First-principles data

With LDA, we obtain for polar orthorhombic (Pca2_1) Hf0.5Zr0.5O2, Y on 12.5% of cation sites, Ge on 6.25% of cation sites, compensating O vacancies on 3.12% of O sites (stress-free, one Hf13Zr13Y4Ge2O62 SQS, monodomain, 1 = long axis, 3 = polarization direction with fluorite as the nonpolar reference) (remark: not checked against measurements; functionals disagree widely) a d33 of -8.1 pm/V and a film piezoelectric modulus d33,f under substrate clamping, along c of -7.55 pm/V.

With PBEsol, we obtain for polar orthorhombic HfO2 (space group 29) with cation-site Gd at 12.5% and compensating O vacancies on 3.12% of the O sublattice (stress-free, one Hf28Gd4O62 SQS, monodomain, 1 = long axis, 3 = polarization direction with fluorite as the nonpolar reference) (remark: not checked against measurements) a d33 of -1.2 pm/V, a d31 of 2.8 pm/V, a d32 of -3.4 pm/V, a d15 of 5.5 pm/V, a d24 of 9.4 pm/V and a film piezoelectric modulus d33,f under substrate clamping, along c of -1.59 pm/V.

Calculations on Mg,Nb-codoped polar orthorhombic ZrO2 (Pca2₁) with 3.12% Mg and 6.25% Nb on the cation sites (stress-free, one Zr29Nb2MgO64 SQS, monodomain, 1 = long axis, 3 = polarization direction with fluorite as the nonpolar reference) with r²SCAN (remark: not checked against measurements) yield a d33 of -1.9 pm/V, a d31 of -5.5 pm/V, a d32 of -3.0 pm/V, a d15 of -4.6 pm/V, a d24 of 9.3 pm/V and a film piezoelectric modulus d33,f under substrate clamping, along c of -4.22 pm/V.

With r²SCAN, we obtain for wurtzite Al0.67Sc0.33N in which Si replaces 4.17% of the cations and C replaces 4.17% of the anions (zero stress, single Al30Sc16Si2C2N46 SQS, monodomain state) (remark: the same calculation in r2SCAN+rVV10 missed its lab check) a d33 of 18.5 pm/V, a d31 of -6.6 pm/V, a d15 of -2.2 pm/V and a film piezoelectric modulus d33,f under substrate clamping, along c of 10.82 pm/V.

Calculations on polar orthorhombic Hf0.5Zr0.5O2 (space group 29) with cation-site Eu at 6.25% and compensating O vacancies on 1.56% of the O sublattice (stress-free, one Hf15Zr15Eu2O63 SQS, monodomain, 1 = long axis, 3 = polarization direction with fluorite as the nonpolar reference) with r²SCAN (remark: not checked against measurements) yield a d33 of -2.0 pm/V, a d31 of -3.1 pm/V, a d32 of -2.6 pm/V, a d15 of -3.5 pm/V, a d24 of 7.6 pm/V and a film piezoelectric modulus d33,f under substrate clamping, along c of -3.72 pm/V.

Calculations on wurtzite GaN with Mg on 4.17% of the cation sites and Sn on 4.17% of the cation sites (stress-free, one quasi-random Ga44Mg2Sn2N48 cell, single domain) with r²SCAN (remark: the same calculation in r2SCAN+rVV10 missed its lab check) yield a d33 of 2.9 pm/V, a d31 of -1.5 pm/V, a d15 of -3.2 pm/V and a film piezoelectric modulus d33,f under substrate clamping, along c of 2.12 pm/V.

With r2SCAN+rVV10, we obtain for Ga-substituted wurtzite Al0.75Sc0.25N (8.33% cation-site substitution) (zero stress, single Al32Sc12Ga4N48 SQS, monodomain state) (remark: this method missed its lab check) a d33 of 13.4 pm/V, a d31 of -5.1 pm/V, a d15 of -2.7 pm/V and a film piezoelectric modulus d33,f under substrate clamping, along c of 8.32 pm/V.

With LDA, we obtain for polar orthorhombic (Pca21) Hf0.5Zr0.5O2 with Sc on 3.12% of the cation sites and P on 3.12% of the cation sites (stress-free, one quasi-random Hf15Zr15ScPO64 cell, single domain, axis 1 the long one and 3 along the polarization as counted from fluorite) (remark: not checked against measurements) a d33 of -2.5 pm/V, a d31 of -1.7 pm/V, a d32 of -2.4 pm/V, a d15 of -1.6 pm/V, a d24 of 8.5 pm/V and a film piezoelectric modulus d33,f under substrate clamping, along c of -3.95 pm/V.

Calculations on Yb-substituted wurtzite GaN (16.7% cation-site substitution) (zero stress, single Ga40Yb8N48 SQS, monodomain state) with r2SCAN+rVV10 (remark: this method missed its lab check) yield a d33 of 7.0 pm/V, a d31 of -3.1 pm/V, a d15 of -4.0 pm/V and a film piezoelectric modulus d33,f under substrate clamping, along c of 4.51 pm/V.

Calculations on wurtzite Al0.67Sc0.33N in which Mg replaces 2.08% of the cations and O replaces 2.08% of the anions (zero stress, single Al31Sc16MgN47O SQS, monodomain state) with PBEsol (remark: the same calculation in r2SCAN+rVV10 missed its lab check) yield a d33 of 34.9 pm/V, a d31 of -12.3 pm/V, a d15 of -2.5 pm/V and a film piezoelectric modulus d33,f under substrate clamping, along c of 16.18 pm/V.

Calculations on wurtzite GaN with Li on 12.5% of the cation sites and Ta on 12.5% of the cation sites (stress-free, one quasi-random Ga36Li6Ta6N48 cell, single domain) with r2SCAN+rVV10 (remark: this method missed its lab check; functionals disagree widely) yield a d33 of 0.2 pm/V and a film piezoelectric modulus d33,f under substrate clamping, along c of -0.96 pm/V.

Calculations on polar orthorhombic (Pca21) ZrO2 with Ti on 6.25% of the cation sites (stress-free, one quasi-random Zr30Ti2O64 cell, single domain, axis 1 the long one and 3 along the polarization as counted from fluorite) with PBEsol (remark: not checked against measurements) yield a d33 of -3.0 pm/V, a d31 of -5.9 pm/V, a d32 of -3.6 pm/V, a d15 of -6.3 pm/V, a d24 of 9.1 pm/V and a film piezoelectric modulus d33,f under substrate clamping, along c of -5.55 pm/V.

Calculations on wurtzite AlN with Mg on 12.5% of the cation sites and Zr on 12.5% of the cation sites, with the dopants filling adjacent basal planes in turn (stress-free, Al36Mg6Zr6N48 cell, single domain) with r²SCAN (remark: the same calculation in r2SCAN+rVV10 missed its lab check) yield a d33 of 5.7 pm/V, a d31 of -2.4 pm/V, a d15 of -6.2 pm/V and a film piezoelectric modulus d33,f under substrate clamping, along c of 4.02 pm/V.

Calculations on wurtzite Al0.75Sc0.25N with Y on 2.08% of the cation sites (stress-free, one quasi-random Al35Sc12YN48 cell, single domain) with HSE06 (remark: the same calculation in r2SCAN+rVV10 missed its lab check) yield a d33 of 15.3 pm/V, a d31 of -5.7 pm/V, a d15 of -2.8 pm/V and a film piezoelectric modulus d33,f under substrate clamping, along c of 9.25 pm/V.

Calculations on wurtzite Al0.67Sc0.33N in which Ca replaces 4.17% of the cations and O replaces 4.17% of the anions (zero stress, single Al30Sc16Ca2N46O2 SQS, monodomain state) with r²SCAN (remark: the same calculation in r2SCAN+rVV10 missed its lab check) yield a d33 of 29.1 pm/V, a d31 of -10.1 pm/V, a d15 of -2.2 pm/V and a film piezoelectric modulus d33,f under substrate clamping, along c of 14.99 pm/V.

With LDA, we obtain for Hf0.5Zr0.5O2:Si (Pca2₁, Si on 6.25% of cation sites) (stress-free, one Hf15Zr15Si2O64 SQS, monodomain, 1 = long axis, 3 = polarization direction with fluorite as the nonpolar reference) (remark: not checked against measurements; uncertain, as one strain is very soft) a d33 of -2.9 pm/V, a d31 of -2.9 pm/V, a d32 of -2.1 pm/V, a d15 of -3.0 pm/V and a d24 of 25.9 pm/V.